Crystal & Symmetry & Theory & Result \\
\hline
InGeSe & #166 & r2SCAN+rVV10 & magnetization M 0.00 Bohr magnetons per atom \\
potassium vanadium telluride (KV$_5$Te$_8$) & #12 & r2SCAN+DMFT at 600 K with a fixed double counting, paramagnetic & E$_g$ (DMFT, paramagnetic) 0.0 eV; DMFT instantaneous local magnetic moment 2.648 μ_B; long-time local moment from DMFT 2.24 μ_B \\
(100) intermetallic HfZn surface & #221 & r2SCAN meta-GGA & γ$_{surf}$ 2.10 J/m2 \\
BaNi3V2O8(OH)2 & R-3m & r2SCAN+U & crystal density 4.60 g/cm^3; energy above the lowest-energy combination of other phases -14 meV/atom \\